Computed values

Formula; Symmetry; System; Functional; Average transverse strain [%]
germanium; P43212, No. 96; -1.2% uniaxial strain along [110]; DFT (PBE); 0.325
TiMoSe4 (titanium molybdenum selenide); P-6m2, No. 187; +0.75% uniaxial strain along [0001]; PBE+D3(BJ); -0.053
TlGaPAs; P3m1; +1% uniaxial strain along [0001]; DFT (PBEsol); -0.227
Sn3SiGe4; P3m1, No. 156; +1% uniaxial strain along [0001]; DFT (PBE); -0.218
Sn2GeSi; R3m, No. 160; +2.4% uniaxial strain along [11-20]; DFT (PBE); -0.688
GaIn5N6 (gallium indium nitride); P3m1, No. 156; -1.2% uniaxial strain along [0001]; DFT (PBEsol); 0.345